First-principles data

DFT-HSE06 predicts that rhombohedral Sc4IrAg2Zn (space group R-3m) has an energy of formation of -0.6 eV per atom.